trigonal Ir3Sc3Ge2Si (P31m, No. 157), Pt atom occupying an Ir lattice site, 1-in-9 replacement
functional: optB86b-vdW
average DOS within approximately ±0.4 eV of the Fermi level: 0.384 states/eV per atom

(110) monoclinic Pd3Se4 surface (C2/m, No. 12), 10.9 Å thick
functional: rMS-RPBEl
average DOS within approximately ±0.2 eV of the Fermi level: 0.431 states/eV per atom

CaMnOS (Cmc21), neutral H interstitial, 32-atom cell
functional: r2SCAN
remark: not the ground state
total magnetic moment per cell: 39 Bohr magnetons
largest on-site spin moment: 4.068 Bohr magnetons

rhombohedral PtCoSr3O6 (R-3c, No. 167), Ga atom occupying a Pt lattice site, 1-in-4 replacement
functional: r2SCAN
remark: doubtful: the run may have ended in a false, metastable or unconverged electronic or spin state
substitutional energy: -3.49 eV